Calculated properties

When the reaction (Cp)* → CHCHCHCHCH* on Rh(100) is calculated with RPBE//rev-vdW-DF2, the activation energy from the adsorbed reactant is 1.07 eV.

We ran RPBE//rev-vdW-DF2 on the elementary step HCOOH* → HCOO* + H* on the Ir(111) surface precovered by 2.5 Me-amd nm⁻² (1.61 nm² cell, Me-amd: N,N'-dimethylacetamidinate) (remark: the barrier may be too high, as the path starts above the reactants' lowest state) and found that its activation energy from the adsorbed reactant is 0.84 eV and its reverse Ea relative to isolated adsorbed products is 0.76 eV.

When *MoOCl3 → *MoOCl2 + *Cl on Mo(110) predosed with boron to 23.2 atoms nm⁻² (slab cell with a surface area of 1.12 nm²) is calculated with r2SCAN+rVV10//rev-vdW-DF2 (remark: the same calculation in rev-vdW-DF2 missed its lab check on clean surfaces' barriers), the activation energy from the adsorbed reactant is 0.35 eV, the energy of the activated complex relative to the reactant in the gas phase is -3.14 eV and the transition-state destabilisation relative to the clean surface, both energies referenced to the gas (positive = less stable) is 2.44 eV.

We ran optB88-vdW//rev-vdW-DF2 on the reaction CH3CH2I* → CH2CH2I* + H* on Ru(0001) precovered with 2.5 acac per nm² (1.59 nm² cell, acac: acetylacetonate) (remark: the same calculation in rev-vdW-DF2 missed its lab check on clean surfaces' barriers; the barrier may be too high, as the path starts above the reactants' lowest state) and found that its activation energy from the adsorbed reactant is 1.96 eV and its energy of the activated complex relative to the reactant in the gas phase is 0.45 eV.